First-principles data

Hf3Ti4N7 [R-3m], (0001)-plane biaxial strain: +0.8% by GGA-PBE → strain normal to the (0001) plane -0.621 %